First-principles data

WCl$_{5}$ on the unhydroxylated clean wz-ZnO(10-10) surface, 0.75 intact molecules per nm²; rev-vdW-DF2//r2SCAN+rVV10 (remark: not checked against measurements; a bond of the surface opens); adsorption energy E$_{ads}$ (negative = exothermic): -3.24 eV
BeSe [F-43m], in tension along [111], other stresses relaxed; r2SCAN (remark: this method missed its lab check); theoretical tensile strength, taken at the first true-stress peak: 12.7 GPa; ideal strength normalized by Young's modulus: 0.078
aqueous equilibrium [Pb(C2H5O7P2)(H2O)3]⁻ ⇌ [Pb(C2H4O7P2)(H2O)]²⁻ + 2 H2O + H⁺, ligand, in any protonation state: 1-hydroxyethane-1,1-diphosphonate; LC-ωPBE-D3(BJ)/SMD//B3LYP-D4 with no outer waters and a literature proton hydration energy (remark: the same calculation in ωB97M-V/SMD missed its lab check; the method's mean absolute error on like measurements is 4.1 log units); acid dissociation exponent at 25 °C: 4.9
Sc substituting for Cu at the Σ5 (210)[001] symmetric tilt grain boundary in fcc Cu, one Sc atom per 0.14 nm² of boundary, pulled along its normal at 0 K with the lateral lattice held, 30-site bicrystal 3.6 Å across at its narrowest with boundaries 12 Å apart, strain counted from the clean bicrystal's length; r2SCAN; bond length of the Cu–Cu neighbors most stretched under load at 0% applied strain: 2.41 angstrom; maximum void radius (center to nearest nucleus) at 0% strain: 1.8 angstrom
Cr$_{3}$Si [Pm-3n, cubic], site-exchange disorder, Bragg–Williams order parameter 0.75, with 1 for perfect order and 0 for complete disorder, initialized ferromagnetically; PBEsol; r.m.s. atomic displacement √⟨u²⟩ relative to the lattice sites: 0.03 angstrom; largest principal strain against the perfect crystal at equal volume, in any cell, uncertain by up to 2 points: 0.1 %
peroxyacetic acid oxidation of the Si-Si bond in SiF$_{3}$-Si(GeH$_{3}$)$_{3}$, a cluster model of SiGe, in water, 3 more waters included explicitly, 1 mol dm⁻³ etchant, oxidation proceeds stepwise; ωB97M-V/SMD//B3LYP-D4 (remark: this method missed its lab check); electronic energy change on forming the reactant complex from the isolated reactants: -34.7 kJ/mol; electronic energy of TS1 (Si–O bond formation and H transfer) relative to the separated reactants: -20.5 kJ/mol; E$_{el}$(adduct intermediate) − E$_{el}$(separated reactants): -39.7 kJ/mol; ΔE$_{TS2}$ vs. isolated reactants, Si-O formation + Si-Si scission + O-O scission + H transfer: -12.6 kJ/mol; electronic energy of the product complex relative to the isolated reactants: -567.3 kJ/mol
bare Si(100), with buckled dimers (p(2×2)), one impact of a neutral 50 eV Ar atom, incident along the normal, on a line that passes 1.31 Å from Si 0.7 Å below the top and 0.90 Å from Si 1.4 Å below the top, slab at 0 K, depths below the host's highest atom, negative above it; r2SCAN molecular dynamics (remark: one trajectory, not a mean); ΔPE at 349.7 fs: 25.69 eV
H$_{3}$O⁺-mediated Si–O bond hydrolysis in Si(OH)F$_{2}$–OSiH$_{3}$ (SiO$_{2}$ cluster model) in aqueous solution, no further explicit waters, etchant at 1 mol/L, associative path; PBE0-D3(BJ)/SMD//B3LYP-D4 (remark: this method missed its lab check; with so few waters the barrier may be far off); ΔG‡ at 25 °C (maximum rise in G from the reactants or any prior minimum): 96.4 kJ/mol; log10 of the pseudo-first-order Eyring rate constant per bond in s⁻¹ at 25 °C and 1 mol/L etchant: -4.1
bare Ir(111), band of the wag of CH2 bonded to C and Ir (mixed with the rock of CH3 bonded to C; 2 modes per cell) at the reacting site after the step ZnEt* → Zn* + Et* (earlier: ZnEt2 dissociates at its bond to Et), 1.0 nm² cell; PBEsol (remark: such values missed their lab check in r2SCAN+rVV10; the product may have lower forms); intensity-weighted band centre (harmonic): 1100 cm⁻¹
MgZnSe$_{2}$ [P-4m2, tetragonal], niobium-on-zinc substitution (Nb$_{\mathrm{Zn}}$), alloy with ordered site occupancies; HSE06; shortest Nb–Se separation, defect charge 0: 2.61 angstrom; Nb displacement from the ideal lattice site, charge state 0: 0.11 angstrom
α-Al2O3 [R-3c], As on O's site, net spin 0 μB at charge +3 and 1 μB at charge +2, in a metastable form at charge +2; DD-r2SCAN + one-dimensional multiphonon theory with HSE06 coupling (remark: it has rearranged away from the named sites; one charge is never the lowest (negative U); from an extrapolated curve; other routes probably dominate; depends on where the coupling is taken; such values missed their lab check badly, and real capture can be far faster); electron trapping cross-section at 300 K, direct multiphonon mechanism, trap charge +3 before capture: 1.3e-23 cm²
AuAl [P21/m], N at a vacancy of Au near Au on Al's site, replacing one 2e Al atom whose nearest neighbor is Au at 2.61 Å, cell with β = 92°; RPBE + defect scattering theory (remark: not checked against measurements; less reliable, as a host atom has left its site; may depend on the cell's size); Tr(Δρ$_{0}$)/(3c) (c → 0): 34.7 μΩ cm per at.%
cuprite (Cu$_{2}$O), defect pair of a chlorine-on-oxygen substitution and a hydrogen interstitial (Cl$_{\mathrm{O}}$–H$_{\mathrm{i}}$), charge -2, atom: O with 5 Cu at 1.86 to 2.34 Å, part of the defect; r2SCAN; ground-state q$_{Bader}$(O): -1.12 e; change in O Bader charge relative to the perfect crystal: -0.02 e
Si dangling bond (backed by three C) with N in place of the Si near the interface of nitrided SiO2 on the polar faces of 4H-SiC, 0.7 Å into 4H-SiC from interface 1, Si face (0001) of 4H-SiC against nitrided SiO$_{2}$; HISS (remark: one site in one model; shallow levels aren't counted); most stable defect charge state at the valence-band edge of 4H-SiC: 1 e; stable charge state for E$_{F}$ at the 4H-SiC conduction band minimum: -1 e
amorphous Al2O3 on β-Ga2O3(-201), O vacancy with added H (charge +3; 1.6 Å into the amorphous Al2O3 from the interface; nearest its centre are H at 0.0 Å, O at 1.0 Å and O at 1.7 Å) in a stack; PBEsol on HSE06 geometries (remark: atoms' shifts narrowly missed their lab check; one small model of the interface; the glass has partly ordered; includes a wider rearrangement of the stack; atoms move off their sites; the passivant doesn't stay bonded at the defect); defect-induced initial-state O 1s binding-energy shift for one atom 3.4 Å from the defect center (3rd highest value among 3 site types at that distance): 0.16 eV; defect-induced ΔE$_{B}$(O 1s) (initial state, one atom 3.4 Å from the defect center, 2nd highest of 3 distinct values there): 0.51 eV; initial-state O 1s core-level shift (CLS) in binding energy due to the defect for a single atom at 3.4 Å from its centre (highest in value of 3 inequivalent sites there): 0.71 eV; defect-induced initial-state Al 2p core-level shift for one atom 3.4 Å from the defect center: 0.57 eV
amorphous In-Ga-Zn oxide (In:Ga:Zn = 2:1:3), In atom (bonded to 5 O; to 6 O without the defect; 2.58 Å from the defect) at an O vacancy (charge 0; the missing O was bonded to 3 In and 1 Zn; nearest metals In at 1.7 Å, Zn at 1.9 Å, In at 2.5 Å, In at 2.6 Å and In at 3.2 Å); LAK on r2SCAN geometries (remark: such values missed their lab check, which had only other elements; a learned potential made the glass; includes a lasting rearrangement of the glass); C_Q (e²qQ/h) of ¹¹⁵In: -170 MHz
bilayer of GaSe-type Ga2SSe (S-Ga-Ga-Se from the bottom) on HfS2 in AbC BaaB stacking, stacking sequence read from the bottom up, capital letters denote anions, lattice-matched by strain; optB86b-vdW (remark: not checked against measurements); VBM relative to the vacuum level above: -6.001 eV; conduction band edge E$_{c}$ relative to the vacuum level on the upper side: -5.054 eV
zircon (ZrSiO$_{4}$), defect pair of a nitrogen-on-oxygen substitution and a phosphorus-on-silicon substitution (N$_{\mathrm{O}}$–P$_{\mathrm{Si}}$), charge -2, atom: Zr with 7 O at 2.05 to 2.44 Å and 1 N at 2.16 Å, 2.2 Å from the defect; PBEsol ΔSCF on r2SCAN geometries (remark: such values missed their lab check, which had only other elements); Zr 3d core-level shift relative to the perfect crystal: -1.37 eV
anatase (TiO$_{2}$), scandium-on-titanium substitution (Sc$_{\mathrm{Ti}}$), charge 0, spin 1/2, about C2v symmetry, nucleus: O with 2 Ti at 2.09 Å and 1 Sc at 2.24 Å, with the most spin; HSE06 (remark: a lower, rearranged state exists); p-projected spin magnetization within the atom's PAW sphere: 0.702 electrons
β-Si$_{3}$N$_{4}$, defect pair of a carbon-on-nitrogen substitution and silicon on the nitrogen site (C$_{\mathrm{N}}$–Si$_{\mathrm{N}}$), charge +1, spin 1/2, on the N site with 3 Si at a mean 1.73 Å and the N site with 3 Si at a mean 1.73 Å, about C1 symmetry, nucleus: Si with 3 N at 1.71 to 1.72 Å and 1 Si at 2.21 Å, 2.21 Å from the atom with the most spin; PBEsol on HSE06 geometries (remark: this charge is never the stable one; the isotropic part lacks core polarization); A$_{iso}$(²⁹Si): -16.5 MHz; anisotropic ²⁹Si hyperfine constant b (A∥ = a + 2b): -4.12 MHz
cubic Y2O3 [Ia-3], Fe on Y's site, in its lowest form at each charge; r2SCAN (remark: not checked against measurements); trap level E$_{t}$ − E$_{v}$ (0/-): 2.94 eV; linear pressure coefficient of ε(0/-1) − E$_{VBM}$: 42 meV/GPa; pressure dependence of the (0/-1) level depth below E$_{C}$, d(E$_{C}$ − E$_{T}$)/dP: -14 meV/GPa
the aqueous cleavage of the Si-O bond of Si(OH)3-OSiH3 (a cluster model of SiO2) by H3PO4, no further explicit waters, etchant at 1 mol/L, associative path; ωB97M-V/C-PCM//B3LYP-D4 (remark: this method missed its lab check); ΔG‡ at 25 °C (maximum rise in G from the reactants or any prior minimum): 76.1 kJ/mol; log10 of the pseudo-first-order Eyring rate constant per bond in s⁻¹ at 25 °C and 1 mol/L etchant: -0.5
metal–ferroelectric–metal stack (P4mm PbZr$_{0.5}$Ti$_{0.5}$O$_{3}$ (001) film, NiAl (001) electrodes with Ni termination, short-circuited), 17 cation planes thick, ending in (Zr,Ti)O2, ordered alloy, CsCl-type NiAl strained to fit the film, abrupt single-domain model; PBEsol on r2SCAN+rVV10 geometries (remark: not checked against measurements; carriers spilled into the film in r2SCAN+rVV10, so barriers and fields reflect a pinned band edge, not the interface); out-of-plane electric field E$_{film}$ (negative if opposed to the polarization P): -3.7 MV/cm
free-standing ZrO$_{2}$ slab (parent phase: polar orthorhombic Pca21, orientation: (001), cation layers: 6), c as the polar axis, (1×2) cell, adsorbates: 2 OH⁻ (positive face) and 2 H⁺ (negative face), defects per 53 Å² cell: 1 Mg_Zr and 1 V_O, dopant site: outermost cation layer at the negative polar face; r2SCAN+rVV10 (remark: not checked against measurements; sensitive to the arrangement of H); ΔE$_{vac}$(doped) − ΔE$_{vac}$(undoped) with ΔE$_{vac}$ taken as positive minus negative polar face: -1.05 eV